Relaxed structures from a DFT study of Si on Zn's site in Zn4SeS3 (P-43m)

They can include metastable forms and reference structures, such as a clean host or a free molecule. Learned potentials proposed many of the starting structures, and made any amorphous part.

A periodic cell (S18Se6SiZn23, charge -2), relaxed in DD-RSH-CAM:
48
Lattice="-5.4591 -5.4591 5.4591 -5.4591 5.4591 5.4591 -5.4591 0 -10.9182" pbc="T T T"
Zn -6.844 -1.376 -9.483
Zn -6.751 1.447 -7.106
S -8.229 2.567 -5.673
S -8.253 -2.317 -5.545
Se -5.422 0.149 -5.484
Se -10.893 -5.351 -5.343
Zn -9.598 -3.612 -4.067
Zn -12.345 -1.291 -3.987
Zn -6.934 -1.082 -3.98
Zn -9.505 1.483 -3.98
S -8.272 4.164 -2.76
S -5.375 -2.325 -2.663
S -2.602 0.096 -2.678
S -5.262 2.581 -2.686
S -10.935 -2.42 -2.631
S -8.319 0.11 -2.604
S -11.132 2.616 -2.643
Zn -6.954 1.491 -1.419
Zn -6.827 -3.646 -1.301
Zn -15.02 -1.324 -1.312
Zn -4.007 -1.123 -1.287
Zn -12.6 1.48 -1.275
Zn -9.799 3.798 -1.122
S -8.28 -2.452 0.019
Se -5.518 0.156 0.08
S -8.258 2.652 0.208
Se -11.525 0.324 0.609
Zn -12.098 -1.98 1.172
Zn -9.269 -4.017 1.323
Zn -6.936 -1.309 1.427
Zn -4.082 1.56 1.393
Zn -6.879 4.106 1.403
Zn -9.638 1.498 1.655
Si -13.219 0.726 2.309
S -2.745 0.101 2.603
S -5.485 -2.596 2.767
S -8.236 0.08 2.834
S -5.487 2.821 2.775
Zn -4.151 -1.114 3.991
Zn -6.8 -3.957 4.146
Zn -9.588 -1.323 4.091
Zn -6.926 1.529 4.098
S -8.191 -2.603 5.476
Se -10.995 0.104 5.457
Se -5.546 0.156 5.493
S -8.254 2.831 5.503
Zn -9.608 1.481 6.884
S -8.32 0.074 8.229

A periodic cell (S18Se6SiZn23, charge -3, net moment 1 μB), relaxed in DD-RSH-CAM:
48
Lattice="-5.4591 -5.4591 5.4591 -5.4591 5.4591 5.4591 -5.4591 0 -10.9182" pbc="T T T"
Zn -6.786 1.509 -7.052
S -8.151 2.739 -5.631
S -8.239 -2.457 -5.452
Se -5.465 0.163 -5.461
Se -10.94 0.221 -5.371
Zn -9.632 -3.817 -4.057
Zn -12.306 -1.244 -3.966
Zn -6.966 -1.101 -3.956
Zn -9.446 1.694 -3.927
S -10.916 -2.492 -2.699
S -5.472 -2.466 -2.693
S -2.7 0.125 -2.674
S -11.253 2.672 -2.656
S -8.288 0.197 -2.636
S -8.307 3.867 -2.64
Zn -7.002 1.701 -1.484
Zn -15.017 -1.332 -1.354
Zn -4.118 -1.182 -1.355
Zn -6.849 -3.824 -1.271
Zn -12.475 1.366 -1.137
Zn -9.909 3.738 -1.024
Se -10.718 0.036 -0.184
S -8.198 -2.492 0.018
Se -5.552 0.212 0
S -8.269 2.685 0.317
Zn -12.035 -1.443 1.118
Zn -9.342 -3.943 1.322
Zn -6.925 -1.252 1.411
Zn -1.472 -1.325 1.433
Zn -4.11 1.537 1.388
Zn -6.907 4.145 1.462
Zn -9.752 1.367 1.562
Si -13.362 0.464 2.454
S -10.748 -2.707 2.703
S -2.793 0.12 2.678
S -5.49 -2.556 2.791
S -8.235 0.093 2.85
S -5.503 2.812 2.78
Zn -6.861 -3.927 4.114
Zn -9.554 -1.327 4.115
Zn -4.116 -1.17 4.108
Zn -6.923 1.517 4.126
Se -5.517 -5.385 5.492
S -8.179 -2.593 5.52
Se -10.938 0.083 5.542
S -8.301 2.853 5.479
Zn -9.582 1.518 6.939
S -8.294 0.101 8.256

A periodic cell (S18Se6SiZn23, charge -4), relaxed in DD-RSH-CAM:
48
Lattice="-5.4591 -5.4591 5.4591 -5.4591 5.4591 5.4591 -5.4591 0 -10.9182" pbc="T T T"
Zn -6.805 1.516 -7.031
Zn -9.571 -1.198 -6.752
S -8.07 2.819 -5.607
Se -5.455 0.157 -5.478
S -8.249 -2.525 -5.41
Se -10.904 0.251 -5.335
Zn -12.284 -1.232 -3.961
Zn -6.944 -1.13 -3.993
Zn -9.578 -3.931 -3.934
Zn -9.378 1.841 -3.867
S -10.917 -2.528 -2.713
S -5.525 -2.536 -2.7
S -8.213 0.216 -2.71
S -11.371 2.681 -2.704
S -2.738 0.142 -2.648
S -8.421 3.717 -2.514
Zn -7.058 1.851 -1.557
Zn -4.191 -1.204 -1.384
Zn -6.975 -3.938 -1.333
Zn -15 -1.335 -1.318
Zn -12.444 1.333 -1.119
Zn -9.984 3.644 -0.947
Se -10.489 0.127 -0.408
S -8.174 -2.523 0.017
Se -5.582 0.25 -0.041
S -8.223 2.688 0.435
Zn -11.917 -1.147 1.003
Zn -9.373 -3.925 1.329
Zn -1.534 -1.298 1.404
Zn -6.913 -1.24 1.387
Zn -4.138 1.529 1.392
Zn -9.76 1.329 1.542
Zn -6.889 4.177 1.522
Si -13.266 0.239 2.352
S -10.757 -2.618 2.636
S -2.83 0.123 2.707
S -5.491 -2.547 2.8
S -5.491 2.814 2.819
S -8.227 0.072 2.859
Zn -6.875 -3.914 4.124
Zn -9.571 -1.331 4.121
Zn -6.919 1.496 4.141
S -8.339 2.852 5.447
Se -5.533 -5.377 5.493
S -8.19 -2.586 5.539
Se -10.943 0.092 5.558
Zn -9.575 1.519 6.949
S -8.297 0.09 8.264

A periodic cell (S18Se6SiZn23, charge -1, atomic moments summing to 0.5 μB), relaxed in r2SCAN:
48
Lattice="-5.4591 -5.4591 5.4591 -5.4591 5.4591 5.4591 -5.4591 0 -10.9182" pbc="T T T"
Zn -6.896 1.35 -6.874
S -8.135 -2.629 -5.664
Se -5.472 -0.036 -5.467
S -8.228 2.688 -5.507
Se -10.823 -5.373 -5.375
Zn -4.052 1.342 -4.06
Zn -9.536 1.397 -4.081
Zn -6.91 -1.456 -4.031
Si -8.965 -3.588 -3.542
S -10.952 2.691 -2.767
S -11.078 -2.644 -2.693
S -8.206 0.023 -2.738
S -2.709 -0.022 -2.731
S -5.437 2.67 -2.741
Zn -7.001 -3.993 -1.546
Zn -12.342 1.344 -1.472
Zn -9.513 -1.433 -1.43
Zn -4.036 -1.414 -1.413
Zn -6.873 1.401 -1.406
Zn -9.575 3.927 -1.355
S -8.221 -2.738 0.034
Se -10.95 -0.022 -0.007
Se -5.479 -0.032 -0.021
S -8.186 2.674 0.045
Zn -12.301 -1.524 1.346
Zn -6.881 -1.419 1.401
Zn -9.532 1.35 1.408
Zn -4.086 1.409 1.365
Zn -6.844 4.067 1.372
S -5.49 -2.756 2.699
S -8.199 -0.025 2.736
S -2.746 0.008 2.662
S -10.874 2.728 2.715
S -5.473 2.722 2.714
S -13.574 -0.312 2.823
Zn -4.108 -1.37 3.951
Zn -6.874 1.403 4.044
Zn -6.81 -4.131 4.103
Zn -9.57 -1.397 4.052
Zn -4.141 4.095 4.091
S -8.225 -2.747 5.409
Se -10.978 0.039 5.394
Se -5.483 -0.019 5.433
S -8.182 2.726 5.451
Zn -6.956 -1.388 6.806
Zn -9.555 1.397 6.807
Zn -6.808 4.102 6.785
S -8.26 -0.008 8.149
